Calculated properties

CHf₂N₂Ti (#139); DFT-PBEsol; lattice constant a 3.124 Å; lattice constant c 13.53 Å; density 11.19 g/cm³; mean distance to the nearest neighbour 2.193 Å